* PbSn2Te3 in No. 71, (010) slab, film 12.7 angstroms in thickness: SCAN ionization potential 4.2 eV
* MoNi4 in No. 87, (101) slab, film 6.0 angstroms in thickness: AM05 average DOS within approximately ±0.2 eV of the Fermi level 1.295 states/eV per atom
* Ca4Sb2N in No. 139: PET-OMAD-S (machine-learned potential) (remark: without LO-TO splitting) highest-frequency Γ mode without LO–TO splitting 374 cm^-1
* CaW2B6 in No. 71, carbon substitutional on boron (8-fold site), substituted fraction x = 1/18: HISS average DOS within approximately ±0.4 eV of the Fermi level 0.169 states/eV per atom
* Li2CaAg2As2 in No. 166: PET-OMAD-S (machine-learned potential) formation energy -0.6 eV/atom
* MnFe3Co3 in No. 160: PBEsol average DOS within approximately ±0.2 eV of the Fermi level 1.361 states/eV per atom, degree of spin polarisation around EF -21.24 %, maximum atom-resolved spin moment 1.833 Bohr magnetons
* Ga7P2As2Sb3 in No. 8, neutral gallium monovacancy (site 6 of 7), 42-atom host supercell: HISS calculated gap between the highest occupied and lowest unoccupied levels 0.000 eV
* Zr4NbCN4 in No. 8, neutral nitrogen self-interstitial, 30-atom host supercell: r²SCAN maximum host-atom displacement 0.162 Å
* LuAgSn, thin (10-10)-oriented layer, approximately 8 Å thick, with Au on the outermost Ag sites: BEEF-vdW average DOS within approximately ±0.2 eV of the Fermi level 0.653 states/eV per atom
* NiAuSnSb in No. 156, gallium substitutional on tin, substituted fraction x = 1/9: PBEsol+DMFT long-time d-shell moment in the paramagnet (maximum over sites) 0.048 Bohr magnetons, maximum equal-time d-shell moment 0.955 Bohr magnetons
* ordered NbW1.5Mo0.5C3 in No. 25, neutral carbon monovacancy (site 3 of 6), 48-site supercell, all Δμ = 0 relative to the elemental phases: r2SCAN+SOC (remark: doubtful: it includes the strain energy of another functional's geometry) E_form 1.9 eV
* Mg2HgSe3 in No. 9, (010) slab, film 6.4 angstroms in thickness: rev-vdW-DF2 (remark: doubtful: it includes the strain energy of another functional's geometry) specific surface energy 0.5 J m⁻²
* RbLaSe2 in No. 166, (11-20) slab, film 4.4 angstroms in thickness: r²SCAN ionization potential 5.0 eV
* HfTeSe4 in No. 12, atomically thin sheet, number of layers: 2: TASK (remark: doubtful) electron band mass 0.20 mₑ
* SnO2 in No. 62: HSE06 calculated electronic band gap 2.7 eV [experiment: SnO2 (rutile, P42/mnm): band gap 3.62 eV (298 K)]
* Mg2Pt3Si in No. 166: r²SCAN cell volume per atom 16 Å³ per atom
* RuRh8 in I4/mmm: PET-OMat-S (machine-learned potential) compression modulus 250 GPa
* ZnAl4GeN6 in No. 8, neutral zinc-on-aluminum antisite (site 2 of 2), 36-atom host supercell: HISS calculated largest eigenvalue gap in the neighborhood of the Fermi level 3.521 eV, calculated gap between the highest occupied and lowest unoccupied levels 0.454 eV, total magnetization of the cell 1 Bohr magnetons, maximum atom-resolved spin moment 0.380 Bohr magnetons
* FeRh4AuGa2 in No. 123, neutral gallium monovacancy (next to 4 Au and 8 Rh), 32-atom host supercell: PBEsol mean outward displacement of first-shell atoms from the defect site -0.032 Å, maximum host-atom displacement 0.197 Å
* NbCoGe in Pnma, (010) surface, 5.6 Å film: PBEsol average DOS within approximately ±0.2 eV of the Fermi level 1.216 states/eV per atom
* SrAg4Zn in No. 156, yttrium substitutional on strontium, substituted fraction x = 1/9: r²SCAN a-axis length 5.717 Å, c lattice constant 4.429 Å, mean dopant–neighbour distance over the 18 closest atoms 3.456 Å, per-atom volume change ΔV/V0 -0.773 %
* BaPdSbO6 in No. 149, neutral hydrogen interstitial, 27-site supercell, all Δμ = 0 relative to the elemental phases: r²SCAN E_form -2.1 eV
* HgS in Pmn21, (100) surface, 15.3 Å film: r²SCAN fraction of incident light absorbed by the unsupported film at 589 nm 2.505 %, fraction of incident light absorbed by the unsupported film at 193 nm 24.14 %
* Cs2SnZn2Te4 in No. 2, neutral tin self-interstitial, 27-atom host supercell: PBEsol maximum host-atom displacement 0.722 Å